Relaxed structures from a DFT study of Sb at the Σ9 (114)[1-10] symmetric tilt grain boundary in bcc Mo

They can include metastable forms and reference structures, such as a clean host or a free molecule. Learned potentials proposed many of the starting structures, and made any amorphous part.

A periodic cell (Mo143Sb), relaxed in r2SCAN with the first 20 atoms held:
144
Lattice="8.9117 0 0 0 9.4523 0 0 0 27.2938" pbc="T T T"
Mo 1.114 3.699 0.082
Mo 5.57 3.699 0.082
Mo 3.342 8.425 0.082
Mo 7.798 8.425 0.082
Mo 1.114 1.07 0.304
Mo 5.57 1.07 0.304
Mo 3.342 5.796 0.304
Mo 7.798 5.796 0.304
Mo 3.342 3.192 1.466
Mo 7.798 3.192 1.466
Mo 1.114 7.918 1.466
Mo 5.57 7.918 1.466
Mo 3.342 0.528 25.355
Mo 7.798 0.528 25.355
Mo 1.114 5.255 25.355
Mo 5.57 5.255 25.355
Mo 3.342 3.078 26.033
Mo 7.798 3.078 26.033
Mo 1.114 7.804 26.033
Mo 5.57 7.804 26.033
Mo 3.343 0.625 2.085
Mo 7.799 0.624 2.085
Mo 1.114 5.351 2.084
Mo 5.57 5.351 2.084
Mo 1.115 2.659 2.858
Mo 5.572 2.659 2.857
Mo 3.343 7.386 2.856
Mo 7.799 7.386 2.857
Mo 1.116 0.06 3.551
Mo 5.571 0.059 3.554
Mo 3.344 4.785 3.553
Mo 7.8 4.785 3.553
Mo 3.343 2.127 4.345
Mo 7.799 2.127 4.345
Mo 1.115 6.854 4.346
Mo 5.572 6.853 4.343
Mo 1.116 4.253 5.042
Mo 5.571 4.252 5.041
Mo 3.344 8.977 5.043
Mo 7.8 8.978 5.043
Mo 1.116 1.619 5.808
Mo 5.572 1.619 5.805
Mo 3.344 6.347 5.805
Mo 7.799 6.348 5.805
Mo 3.344 3.73 6.518
Mo 7.8 3.73 6.518
Mo 1.115 8.456 6.517
Mo 5.571 8.457 6.521
Mo 3.344 1.083 7.312
Mo 7.798 1.083 7.313
Mo 1.115 5.81 7.314
Mo 5.572 5.813 7.312
Mo 1.115 3.194 8.008
Mo 5.571 3.198 8.012
Mo 3.34 7.925 8.014
Mo 7.802 7.925 8.015
Mo 1.115 0.574 8.778
Mo 5.571 0.57 8.767
Mo 3.344 5.298 8.762
Mo 7.798 5.298 8.762
Mo 3.349 2.689 9.481
Mo 7.795 2.689 9.481
Mo 1.116 7.417 9.482
Mo 5.571 7.416 9.492
Mo 3.349 0.028 10.282
Mo 7.794 0.027 10.282
Mo 1.116 4.758 10.259
Mo 5.572 4.758 10.277
Mo 5.573 2.148 10.979
Mo 1.116 2.151 10.974
Mo 3.348 6.886 10.973
Mo 7.797 6.886 10.973
Mo 3.38 4.191 11.668
Mo 7.765 4.192 11.669
Mo 1.117 8.892 11.701
Mo 5.573 8.912 11.707
Mo 3.362 1.609 12.37
Mo 7.784 1.609 12.37
Mo 1.118 6.372 12.361
Mo 5.572 6.366 12.385
Mo 1.118 0.911 13.734
Mo 5.573 1.01 13.731
Sb 1.114 3.668 13.724
Mo 3.353 5.746 13.738
Mo 7.794 5.747 13.739
Mo 5.57 3.628 13.912
Mo 3.366 8.355 13.903
Mo 7.772 8.356 13.907
Mo 3.354 1.543 15.122
Mo 7.789 1.542 15.123
Mo 1.116 6.288 15.145
Mo 5.571 6.287 15.107
Mo 3.373 4.125 15.806
Mo 7.768 4.124 15.806
Mo 1.114 8.816 15.758
Mo 5.57 8.84 15.752
Mo 1.116 2.083 16.519
Mo 5.571 2.066 16.516
Mo 3.347 6.799 16.532
Mo 7.795 6.798 16.532
Mo 1.115 4.673 17.248
Mo 5.571 4.668 17.21
Mo 3.347 9.397 17.204
Mo 7.794 9.396 17.204
Mo 3.349 2.6 18.017
Mo 7.793 2.601 18.017
Mo 1.115 7.33 18.015
Mo 5.571 7.328 18.006
Mo 1.115 0.485 18.701
Mo 5.57 0.477 18.714
Mo 3.342 5.207 18.731
Mo 7.8 5.207 18.732
Mo 1.115 3.097 19.483
Mo 5.571 3.103 19.476
Mo 3.339 7.832 19.476
Mo 7.802 7.832 19.476
Mo 3.344 0.99 20.182
Mo 7.797 0.99 20.182
Mo 1.115 5.72 20.186
Mo 5.571 5.72 20.181
Mo 3.343 3.636 20.983
Mo 7.799 3.636 20.983
Mo 1.115 8.361 20.982
Mo 5.571 8.364 20.979
Mo 1.114 1.52 21.683
Mo 5.571 1.521 21.687
Mo 3.345 6.25 21.69
Mo 7.797 6.25 21.69
Mo 1.116 4.146 22.438
Mo 5.571 4.145 22.439
Mo 3.343 8.872 22.436
Mo 7.798 8.872 22.437
Mo 3.342 2.023 23.152
Mo 7.799 2.023 23.152
Mo 1.114 6.75 23.152
Mo 5.571 6.75 23.153
Mo 3.342 4.684 23.944
Mo 7.799 4.683 23.944
Mo 1.115 9.41 23.944
Mo 5.571 9.409 23.94
Mo 1.115 2.558 24.651
Mo 5.571 2.557 24.653
Mo 3.343 7.285 24.654
Mo 7.799 7.285 24.654

A periodic cell (Mo143Sb), relaxed in r2SCAN with the first 20 atoms held:
144
Lattice="8.9117 0 0 0 9.4523 0 0 0 27.2938" pbc="T T T"
Mo 1.114 3.699 0.082
Mo 5.57 3.699 0.082
Mo 3.342 8.425 0.082
Mo 7.798 8.425 0.082
Mo 1.114 1.07 0.304
Mo 5.57 1.07 0.304
Mo 3.342 5.796 0.304
Mo 7.798 5.796 0.304
Mo 3.342 3.192 1.466
Mo 7.798 3.192 1.466
Mo 1.114 7.918 1.466
Mo 5.57 7.918 1.466
Mo 3.342 0.528 25.355
Mo 7.798 0.528 25.355
Mo 1.114 5.255 25.355
Mo 5.57 5.255 25.355
Mo 3.342 3.078 26.033
Mo 7.798 3.078 26.033
Mo 1.114 7.804 26.033
Mo 5.57 7.804 26.033
Mo 3.343 0.625 2.085
Mo 7.798 0.625 2.085
Mo 1.114 5.349 2.088
Mo 5.571 5.351 2.086
Mo 1.116 2.66 2.856
Mo 5.571 2.661 2.858
Mo 3.342 7.386 2.859
Mo 7.8 7.386 2.859
Mo 1.115 0.062 3.552
Mo 5.571 0.062 3.552
Mo 3.343 4.786 3.554
Mo 7.799 4.786 3.553
Mo 3.342 2.13 4.346
Mo 7.798 2.13 4.345
Mo 1.115 6.855 4.344
Mo 5.57 6.855 4.345
Mo 1.115 4.254 5.05
Mo 5.571 4.254 5.045
Mo 3.342 8.979 5.043
Mo 7.799 8.979 5.043
Mo 1.114 1.625 5.803
Mo 5.57 1.623 5.804
Mo 3.344 6.348 5.808
Mo 7.797 6.348 5.809
Mo 3.344 3.732 6.522
Mo 7.796 3.732 6.52
Mo 1.115 8.457 6.518
Mo 5.57 8.46 6.518
Mo 3.339 1.09 7.31
Mo 7.8 1.09 7.31
Mo 1.113 5.806 7.312
Mo 5.569 5.814 7.314
Mo 1.113 3.198 8.029
Mo 5.569 3.201 8.016
Mo 3.342 7.924 8.014
Mo 7.795 7.925 8.014
Mo 1.113 0.576 8.753
Mo 5.568 0.581 8.766
Mo 3.341 5.298 8.777
Mo 7.796 5.298 8.777
Mo 3.334 2.7 9.49
Mo 7.804 2.701 9.49
Mo 1.113 7.406 9.468
Mo 5.569 7.417 9.484
Mo 3.353 0.031 10.258
Mo 7.786 0.032 10.258
Mo 1.113 4.763 10.294
Mo 5.569 4.768 10.282
Mo 1.114 2.162 10.985
Mo 5.57 2.172 10.97
Mo 3.344 6.891 10.997
Mo 7.794 6.891 10.997
Mo 1.112 8.889 11.603
Mo 3.346 4.193 11.716
Mo 7.792 4.194 11.715
Mo 5.569 8.923 11.678
Mo 3.387 1.63 12.356
Mo 7.75 1.631 12.356
Mo 1.114 6.38 12.378
Mo 5.57 6.386 12.37
Sb 1.112 1.011 13.736
Mo 5.569 1.039 13.726
Mo 3.355 5.76 13.732
Mo 7.783 5.76 13.732
Mo 5.566 3.659 13.9
Mo 1.111 3.779 13.893
Mo 3.318 8.379 14.032
Mo 7.816 8.379 14.028
Mo 3.397 1.551 15.135
Mo 7.739 1.551 15.134
Mo 1.112 6.272 15.12
Mo 5.568 6.295 15.113
Mo 3.349 4.121 15.745
Mo 7.785 4.122 15.745
Mo 1.112 8.807 15.831
Mo 5.569 8.835 15.754
Mo 1.112 2.069 16.497
Mo 5.569 2.08 16.533
Mo 3.343 6.792 16.517
Mo 7.794 6.79 16.518
Mo 1.113 4.67 17.212
Mo 5.567 4.669 17.212
Mo 3.354 9.396 17.235
Mo 7.782 9.395 17.234
Mo 3.334 2.603 18.011
Mo 7.803 2.603 18.011
Mo 1.113 7.305 18.026
Mo 5.569 7.32 18.012
Mo 1.113 0.474 18.729
Mo 5.569 0.478 18.712
Mo 3.337 5.199 18.709
Mo 7.8 5.198 18.709
Mo 1.113 3.094 19.457
Mo 5.569 3.102 19.472
Mo 3.341 7.825 19.478
Mo 7.796 7.826 19.478
Mo 3.339 0.993 20.188
Mo 7.8 0.993 20.188
Mo 1.113 5.708 20.192
Mo 5.569 5.714 20.185
Mo 3.344 3.632 20.982
Mo 7.796 3.633 20.983
Mo 1.114 8.357 20.978
Mo 5.57 8.362 20.979
Mo 1.114 1.521 21.688
Mo 5.57 1.518 21.688
Mo 3.343 6.245 21.686
Mo 7.796 6.245 21.685
Mo 1.114 4.143 22.43
Mo 5.57 4.144 22.436
Mo 3.341 8.87 22.438
Mo 7.799 8.87 22.438
Mo 3.342 2.022 23.154
Mo 7.797 2.022 23.154
Mo 1.114 6.748 23.156
Mo 5.57 6.748 23.153
Mo 3.343 4.681 23.944
Mo 7.798 4.682 23.944
Mo 1.114 9.409 23.941
Mo 5.571 9.408 23.942
Mo 1.115 2.557 24.652
Mo 5.57 2.557 24.653
Mo 3.343 7.284 24.651
Mo 7.8 7.284 24.651

A periodic cell (Mo143Sb), relaxed in r2SCAN with the first 20 atoms held:
144
Lattice="8.9117 0 0 0 9.4523 0 0 0 27.2938" pbc="T T T"
Mo 1.114 3.699 0.082
Mo 5.57 3.699 0.082
Mo 3.342 8.425 0.082
Mo 7.798 8.425 0.082
Mo 1.114 1.07 0.304
Mo 5.57 1.07 0.304
Mo 3.342 5.796 0.304
Mo 7.798 5.796 0.304
Mo 3.342 3.192 1.466
Mo 7.798 3.192 1.466
Mo 1.114 7.918 1.466
Mo 5.57 7.918 1.466
Mo 3.342 0.528 25.355
Mo 7.798 0.528 25.355
Mo 1.114 5.255 25.355
Mo 5.57 5.255 25.355
Mo 3.342 3.078 26.033
Mo 7.798 3.078 26.033
Mo 1.114 7.804 26.033
Mo 5.57 7.804 26.033
Mo 3.342 0.618 2.086
Mo 7.798 0.618 2.086
Mo 1.114 5.346 2.081
Mo 5.57 5.346 2.082
Mo 1.115 2.65 2.857
Mo 5.571 2.65 2.856
Mo 3.343 7.376 2.858
Mo 7.799 7.377 2.858
Mo 1.115 0.048 3.554
Mo 5.571 0.048 3.554
Mo 3.343 4.772 3.555
Mo 7.799 4.773 3.553
Mo 3.343 2.112 4.341
Mo 7.798 2.113 4.339
Mo 1.115 6.839 4.339
Mo 5.571 6.84 4.339
Mo 1.115 4.235 5.037
Mo 5.571 4.235 5.037
Mo 3.343 8.959 5.042
Mo 7.8 8.96 5.042
Mo 1.116 1.599 5.807
Mo 5.57 1.599 5.807
Mo 3.342 6.325 5.808
Mo 7.798 6.325 5.806
Mo 3.342 3.707 6.522
Mo 7.798 3.708 6.516
Mo 1.115 8.434 6.518
Mo 5.569 8.434 6.518
Mo 3.342 1.057 7.307
Mo 7.798 1.057 7.3
Mo 1.114 5.788 7.297
Mo 5.57 5.788 7.297
Mo 1.114 3.171 8.002
Mo 5.569 3.171 8.003
Mo 3.342 7.892 8.017
Mo 7.797 7.893 8.012
Mo 1.113 0.532 8.778
Mo 5.57 0.532 8.779
Mo 3.341 5.26 8.781
Mo 7.797 5.264 8.776
Mo 3.341 2.645 9.488
Mo 7.798 2.654 9.475
Mo 1.119 7.38 9.483
Mo 5.563 7.38 9.483
Mo 1.116 4.729 10.252
Mo 5.567 4.73 10.252
Mo 3.342 9.449 10.285
Mo 7.797 9.439 10.261
Mo 1.113 2.122 10.949
Mo 5.569 2.121 10.95
Mo 3.342 6.844 10.985
Mo 7.797 6.845 10.974
Mo 3.342 4.155 11.726
Mo 7.797 4.158 11.717
Mo 1.102 8.875 11.744
Mo 5.583 8.875 11.745
Mo 7.797 1.579 12.336
Mo 3.341 1.587 12.368
Mo 1.109 6.303 12.37
Mo 5.575 6.303 12.371
Mo 1.051 3.707 13.392
Mo 5.631 3.708 13.392
Mo 3.339 8.343 13.455
Mo 1.037 1.057 13.723
Mo 5.648 1.056 13.723
Mo 7.799 8.395 13.654
Mo 3.343 5.725 13.764
Mo 7.799 5.765 13.768
Sb 3.342 1.469 15.114
Mo 7.798 1.626 15.119
Mo 1.106 6.327 15.114
Mo 5.58 6.325 15.114
Mo 3.342 4.183 15.808
Mo 7.797 4.173 15.795
Mo 1.115 8.878 15.771
Mo 5.569 8.877 15.77
Mo 1.057 2.118 16.539
Mo 5.626 2.118 16.539
Mo 3.342 6.821 16.494
Mo 7.798 6.857 16.499
Mo 1.111 4.716 17.213
Mo 5.572 4.716 17.213
Mo 7.797 9.424 17.2
Mo 3.342 9.374 17.323
Mo 3.341 2.624 17.982
Mo 7.798 2.642 18.019
Mo 1.106 7.353 18.006
Mo 5.577 7.353 18.007
Mo 1.1 0.506 18.734
Mo 5.582 0.507 18.735
Mo 3.342 5.244 18.729
Mo 7.798 5.234 18.723
Mo 1.117 3.132 19.485
Mo 5.567 3.131 19.485
Mo 3.341 7.838 19.486
Mo 7.797 7.853 19.472
Mo 3.341 1.017 20.202
Mo 7.798 1.014 20.178
Mo 1.116 5.742 20.178
Mo 5.568 5.742 20.177
Mo 3.343 3.646 20.959
Mo 7.798 3.654 20.977
Mo 1.115 8.378 20.981
Mo 5.569 8.379 20.981
Mo 1.114 1.541 21.688
Mo 5.571 1.541 21.688
Mo 3.342 6.261 21.695
Mo 7.798 6.265 21.689
Mo 1.115 4.157 22.441
Mo 5.569 4.157 22.441
Mo 3.342 8.884 22.435
Mo 7.798 8.886 22.437
Mo 3.342 2.035 23.156
Mo 7.798 2.031 23.153
Mo 1.113 6.759 23.152
Mo 5.571 6.759 23.153
Mo 3.342 4.689 23.936
Mo 7.799 4.69 23.943
Mo 1.116 9.417 23.945
Mo 5.569 9.416 23.946
Mo 1.115 2.564 24.653
Mo 5.571 2.563 24.652
Mo 3.342 7.287 24.66
Mo 7.799 7.288 24.656

A periodic cell (Mo143Sb), relaxed in r2SCAN with the first 20 atoms held:
144
Lattice="8.9117 0 0 0 9.4523 0 0 0 27.2938" pbc="T T T"
Mo 1.114 3.699 0.082
Mo 5.57 3.699 0.082
Mo 3.342 8.425 0.082
Mo 7.798 8.425 0.082
Mo 1.114 1.07 0.304
Mo 5.57 1.07 0.304
Mo 3.342 5.796 0.304
Mo 7.798 5.796 0.304
Mo 3.342 3.192 1.466
Mo 7.798 3.192 1.466
Mo 1.114 7.918 1.466
Mo 5.57 7.918 1.466
Mo 3.342 0.528 25.355
Mo 7.798 0.528 25.355
Mo 1.114 5.255 25.355
Mo 5.57 5.255 25.355
Mo 3.342 3.078 26.033
Mo 7.798 3.078 26.033
Mo 1.114 7.804 26.033
Mo 5.57 7.804 26.033
Mo 3.342 0.62 2.083
Mo 7.798 0.62 2.084
Mo 1.114 5.346 2.082
Mo 5.57 5.346 2.082
Mo 1.115 2.651 2.856
Mo 5.571 2.651 2.857
Mo 3.343 7.377 2.857
Mo 7.799 7.377 2.857
Mo 1.115 0.048 3.554
Mo 5.571 0.048 3.554
Mo 3.343 4.774 3.553
Mo 7.799 4.775 3.553
Mo 3.342 2.114 4.34
Mo 7.799 2.115 4.34
Mo 1.115 6.841 4.338
Mo 5.57 6.841 4.337
Mo 1.116 4.235 5.039
Mo 5.57 4.235 5.039
Mo 3.343 8.961 5.04
Mo 7.799 8.961 5.039
Mo 1.114 1.6 5.805
Mo 5.571 1.6 5.805
Mo 3.342 6.327 5.807
Mo 7.798 6.326 5.806
Mo 3.342 3.708 6.516
Mo 7.798 3.709 6.517
Mo 1.115 8.436 6.518
Mo 5.569 8.435 6.518
Mo 3.342 1.058 7.303
Mo 7.798 1.06 7.302
Mo 1.115 5.789 7.295
Mo 5.569 5.79 7.294
Mo 1.116 3.169 8.008
Mo 5.568 3.169 8.008
Mo 3.342 7.894 8.01
Mo 7.798 7.899 8.007
Mo 1.116 0.534 8.778
Mo 5.567 0.533 8.778
Mo 3.341 5.26 8.778
Mo 7.797 5.259 8.775
Mo 3.342 2.65 9.48
Mo 7.797 2.649 9.48
Mo 1.113 7.378 9.479
Mo 5.571 7.378 9.479
Mo 1.112 4.728 10.248
Mo 5.571 4.729 10.248
Mo 7.798 -0.001 10.267
Mo 3.342 9.443 10.27
Mo 7.798 6.858 10.948
Mo 1.112 2.117 10.969
Mo 5.572 2.118 10.968
Mo 3.342 6.84 10.971
Mo 3.342 4.145 11.723
Mo 7.799 4.16 11.703
Mo 1.115 8.875 11.732
Mo 5.571 8.875 11.732
Mo 3.343 1.555 12.362
Mo 7.798 1.59 12.374
Mo 1.119 6.298 12.371
Mo 5.566 6.299 12.37
Mo 1.163 3.662 13.367
Mo 5.519 3.66 13.368
Mo 7.797 8.388 13.433
Mo 3.34 8.351 13.599
Mo 7.799 5.826 13.691
Mo 1.136 1.023 13.751
Mo 5.552 1.024 13.751
Mo 3.344 5.752 13.765
Mo 7.798 1.429 15.114
Mo 3.343 1.628 15.106
Mo 1.121 6.309 15.14
Mo 5.566 6.308 15.141
Sb 7.799 4.073 15.659
Mo 3.343 4.155 15.814
Mo 1.134 8.85 15.765
Mo 5.55 8.85 15.765
Mo 1.108 2.111 16.5
Mo 5.576 2.112 16.499
Mo 3.342 6.842 16.502
Mo 7.798 6.852 16.53
Mo 3.342 9.443 17.191
Mo 7.797 9.405 17.216
Mo 1.156 4.72 17.273
Mo 5.528 4.72 17.272
Mo 3.342 2.625 18.012
Mo 7.798 2.605 18.05
Mo 1.123 7.369 18.012
Mo 5.561 7.369 18.012
Mo 1.12 0.504 18.714
Mo 5.564 0.504 18.714
Mo 3.342 5.239 18.736
Mo 7.798 5.235 18.712
Mo 1.122 3.126 19.485
Mo 5.561 3.125 19.485
Mo 3.342 7.854 19.471
Mo 7.797 7.862 19.48
Mo 3.341 1.011 20.177
Mo 7.797 1.013 20.183
Mo 1.111 5.747 20.203
Mo 5.573 5.748 20.202
Mo 3.343 3.655 20.981
Mo 7.798 3.651 20.99
Mo 1.111 8.383 20.981
Mo 5.573 8.382 20.981
Mo 1.116 1.538 21.687
Mo 5.568 1.538 21.687
Mo 3.342 6.265 21.681
Mo 7.798 6.26 21.67
Mo 1.113 4.16 22.44
Mo 5.572 4.16 22.439
Mo 3.342 8.884 22.437
Mo 7.798 8.883 22.439
Mo 3.342 2.033 23.149
Mo 7.798 2.034 23.149
Mo 1.114 6.759 23.16
Mo 5.571 6.76 23.161
Mo 3.343 4.691 23.948
Mo 7.799 4.69 23.947
Mo 1.116 9.419 23.944
Mo 5.57 9.418 23.943
Mo 7.799 7.289 24.644
Mo 1.115 2.562 24.655
Mo 5.571 2.562 24.656
Mo 3.343 7.289 24.652

A periodic cell (Mo143Sb), relaxed in r2SCAN with the first 20 atoms held:
144
Lattice="8.9117 0 0 0 9.4523 0 0 0 27.2938" pbc="T T T"
Mo 1.114 3.699 0.082
Mo 5.57 3.699 0.082
Mo 3.342 8.425 0.082
Mo 7.798 8.425 0.082
Mo 1.114 1.07 0.304
Mo 5.57 1.07 0.304
Mo 3.342 5.796 0.304
Mo 7.798 5.796 0.304
Mo 3.342 3.192 1.466
Mo 7.798 3.192 1.466
Mo 1.114 7.918 1.466
Mo 5.57 7.918 1.466
Mo 3.342 0.528 25.355
Mo 7.798 0.528 25.355
Mo 1.114 5.255 25.355
Mo 5.57 5.255 25.355
Mo 3.342 3.078 26.033
Mo 7.798 3.078 26.033
Mo 1.114 7.804 26.033
Mo 5.57 7.804 26.033
Mo 3.341 0.626 2.085
Mo 7.796 0.625 2.085
Mo 1.112 5.351 2.08
Mo 5.569 5.35 2.081
Mo 3.341 7.382 2.85
Mo 1.113 2.658 2.858
Mo 5.569 2.659 2.858
Mo 7.797 7.384 2.854
Mo 1.113 0.058 3.552
Mo 5.567 0.057 3.551
Mo 3.339 4.783 3.56
Mo 7.796 4.783 3.553
Mo 3.339 2.127 4.34
Mo 7.794 2.123 4.343
Mo 1.109 6.85 4.342
Mo 5.567 6.849 4.341
Mo 1.11 4.248 5.037
Mo 5.566 4.247 5.038
Mo 3.338 8.974 5.044
Mo 7.794 8.975 5.04
Mo 1.108 1.618 5.805
Mo 5.565 1.618 5.805
Mo 3.337 6.338 5.796
Mo 7.793 6.343 5.803
Mo 3.336 3.718 6.537
Mo 7.792 3.726 6.523
Mo 1.109 8.45 6.518
Mo 5.562 8.451 6.517
Mo 3.335 1.085 7.29
Mo 7.791 1.08 7.312
Mo 1.109 5.81 7.313
Mo 5.561 5.81 7.313
Mo 1.109 3.198 8.002
Mo 5.56 3.198 8.002
Mo 3.334 7.905 8.003
Mo 7.79 7.919 8.015
Mo 1.093 0.565 8.757
Mo 5.574 0.565 8.756
Mo 3.334 5.304 8.761
Mo 7.789 5.292 8.768
Mo 3.333 2.675 9.507
Mo 7.789 2.691 9.477
Mo 1.097 7.404 9.489
Mo 5.569 7.403 9.488
Mo 3.334 9.424 10.167
Mo 7.789 0.019 10.283
Mo 1.102 4.764 10.274
Mo 5.564 4.763 10.274
Mo 1.051 2.16 10.951
Mo 5.618 2.159 10.951
Mo 3.333 6.866 10.998
Mo 7.789 6.899 10.992
Mo 3.333 4.221 11.669
Mo 7.789 4.203 11.691
Mo 1.106 8.91 11.709
Mo 5.561 8.909 11.708
Sb 3.334 1.52 12.386
Mo 7.789 1.648 12.376
Mo 1.096 6.354 12.382
Mo 5.571 6.353 12.382
Mo 3.333 5.713 13.724
Mo 7.789 5.755 13.721
Mo 1.027 1.034 13.765
Mo 5.64 1.032 13.765
Mo 7.787 8.384 13.881
Mo 3.331 8.323 14.041
Mo 1.043 3.685 14.091
Mo 5.617 3.684 14.09
Mo 3.332 1.542 15.128
Mo 1.1 6.261 15.121
Mo 5.564 6.261 15.121
Mo 7.787 1.54 15.154
Mo 1.092 8.828 15.744
Mo 5.572 8.828 15.745
Mo 3.332 4.109 15.761
Mo 7.788 4.112 15.766
Mo 1.104 2.067 16.543
Mo 5.56 2.067 16.543
Mo 3.333 6.79 16.509
Mo 7.788 6.788 16.52
Mo 1.108 4.67 17.238
Mo 5.557 4.67 17.239
Mo 3.333 9.391 17.208
Mo 7.789 9.382 17.227
Mo 3.334 2.585 18.007
Mo 7.79 2.592 18.019
Mo 1.112 7.319 18.012
Mo 5.557 7.319 18.012
Mo 1.106 0.465 18.714
Mo 5.563 0.466 18.715
Mo 3.334 5.193 18.712
Mo 7.79 5.196 18.716
Mo 1.108 3.096 19.486
Mo 5.563 3.097 19.486
Mo 3.335 7.819 19.473
Mo 7.791 7.82 19.477
Mo 3.336 0.984 20.186
Mo 7.792 0.982 20.192
Mo 1.107 5.714 20.195
Mo 5.565 5.714 20.195
Mo 3.337 3.63 20.977
Mo 7.793 3.63 20.983
Mo 1.11 8.356 20.982
Mo 5.565 8.356 20.982
Mo 1.111 1.516 21.687
Mo 5.565 1.517 21.687
Mo 3.338 6.242 21.685
Mo 7.794 6.243 21.688
Mo 1.111 4.142 22.441
Mo 5.567 4.143 22.441
Mo 3.339 8.866 22.437
Mo 7.795 8.868 22.438
Mo 3.34 2.02 23.155
Mo 7.795 2.02 23.156
Mo 1.111 6.748 23.156
Mo 5.567 6.747 23.156
Mo 3.341 4.678 23.94
Mo 7.798 4.68 23.942
Mo 1.114 9.407 23.942
Mo 5.569 9.407 23.942
Mo 1.115 2.555 24.654
Mo 5.569 2.555 24.653
Mo 3.342 7.281 24.65
Mo 7.798 7.282 24.651

A periodic cell (Mo143Sb), relaxed in r2SCAN with the first 20 atoms held:
144
Lattice="8.9117 0 0 0 9.4523 0 0 0 27.2938" pbc="T T T"
Mo 1.114 3.699 0.082
Mo 5.57 3.699 0.082
Mo 3.342 8.425 0.082
Mo 7.798 8.425 0.082
Mo 1.114 1.07 0.304
Mo 5.57 1.07 0.304
Mo 3.342 5.796 0.304
Mo 7.798 5.796 0.304
Mo 3.342 3.192 1.466
Mo 7.798 3.192 1.466
Mo 1.114 7.918 1.466
Mo 5.57 7.918 1.466
Mo 3.342 0.528 25.355
Mo 7.798 0.528 25.355
Mo 1.114 5.255 25.355
Mo 5.57 5.255 25.355
Mo 3.342 3.078 26.033
Mo 7.798 3.078 26.033
Mo 1.114 7.804 26.033
Mo 5.57 7.804 26.033
Mo 3.342 0.623 2.083
Mo 7.798 0.624 2.08
Mo 1.115 5.352 2.083
Mo 5.568 5.351 2.084
Mo 1.114 2.656 2.855
Mo 5.57 2.657 2.854
Mo 3.343 7.385 2.858
Mo 7.798 7.383 2.865
Mo 3.341 4.783 3.548
Mo 7.798 4.783 3.549
Mo 1.114 0.058 3.551
Mo 5.57 0.059 3.552
Mo 3.341 2.124 4.344
Mo 7.797 2.126 4.346
Mo 1.112 6.851 4.336
Mo 5.569 6.851 4.335
Mo 1.112 4.249 5.037
Mo 5.57 4.25 5.038
Mo 3.341 8.974 5.042
Mo 7.797 8.973 5.037
Mo 1.114 1.616 5.805
Mo 5.567 1.616 5.806
Mo 3.34 6.342 5.812
Mo 7.797 6.336 5.821
Mo 3.34 3.727 6.518
Mo 7.796 3.724 6.509
Mo 1.109 8.454 6.517
Mo 5.571 8.454 6.516
Mo 3.339 1.078 7.313
Mo 7.794 1.078 7.306
Mo 1.109 5.815 7.288
Mo 5.57 5.815 7.287
Mo 1.119 3.192 8.001
Mo 5.559 3.192 8.002
Mo 3.339 7.92 8.017
Mo 7.795 7.928 8.006
Mo 1.116 0.562 8.776
Mo 5.56 0.562 8.777
Mo 3.338 5.296 8.756
Mo 7.794 5.294 8.778
Mo 7.795 2.656 9.438
Mo 3.339 2.675 9.482
Mo 1.12 7.419 9.481
Mo 5.558 7.42 9.481
Mo 1.152 4.768 10.215
Mo 5.525 4.768 10.215
Mo 3.339 0.038 10.293
Mo 7.795 0.001 10.271
Mo 1.106 2.154 10.992
Mo 5.574 2.154 10.992
Mo 3.34 6.884 10.99
Mo 7.795 6.893 10.96
Mo 3.339 4.187 11.673
Mo 1.129 8.882 11.713
Mo 5.549 8.883 11.715
Sb 7.794 4.103 11.818
Mo 7.796 1.463 12.383
Mo 3.339 1.649 12.387
Mo 1.116 6.337 12.353
Mo 5.564 6.337 12.353
Mo 1.13 1.01 13.735
Mo 5.549 1.012 13.736
Mo 3.339 5.747 13.723
Mo 7.796 5.819 13.801
Mo 3.337 8.345 13.92
Mo 1.159 3.641 14.113
Mo 5.514 3.644 14.116
Mo 7.79 8.375 14.05
Mo 3.337 1.521 15.129
Mo 7.793 1.555 15.119
Mo 1.113 6.267 15.121
Mo 5.562 6.265 15.121
Mo 3.337 4.107 15.76
Mo 7.793 4.12 15.781
Mo 1.109 8.836 15.757
Mo 5.565 8.835 15.755
Mo 1.107 2.07 16.521
Mo 5.567 2.07 16.522
Mo 3.337 6.791 16.521
Mo 7.793 6.81 16.546
Mo 1.108 4.675 17.241
Mo 5.567 4.675 17.241
Mo 3.338 9.392 17.219
Mo 7.793 9.4 17.224
Mo 3.338 2.595 18.014
Mo 7.794 2.595 18.014
Mo 1.11 7.324 18.015
Mo 5.566 7.323 18.015
Mo 1.112 0.472 18.714
Mo 5.564 0.472 18.714
Mo 3.338 5.199 18.714
Mo 7.794 5.199 18.717
Mo 1.112 3.1 19.479
Mo 5.566 3.1 19.479
Mo 3.339 7.825 19.478
Mo 7.795 7.83 19.482
Mo 3.339 0.988 20.188
Mo 7.795 0.99 20.19
Mo 1.112 5.719 20.197
Mo 5.566 5.719 20.197
Mo 3.34 3.633 20.983
Mo 7.796 3.635 20.982
Mo 1.113 8.361 20.981
Mo 5.567 8.361 20.981
Mo 1.112 1.52 21.688
Mo 5.568 1.521 21.688
Mo 3.34 6.247 21.686
Mo 7.796 6.247 21.687
Mo 1.114 4.144 22.439
Mo 5.568 4.144 22.439
Mo 3.341 8.871 22.438
Mo 7.796 8.871 22.44
Mo 3.341 2.023 23.155
Mo 7.797 2.023 23.155
Mo 1.113 6.749 23.157
Mo 5.569 6.749 23.158
Mo 3.342 4.682 23.944
Mo 7.798 4.683 23.943
Mo 1.114 9.409 23.942
Mo 5.57 9.408 23.942
Mo 1.114 2.557 24.652
Mo 5.57 2.557 24.653
Mo 3.342 7.284 24.652
Mo 7.798 7.283 24.654
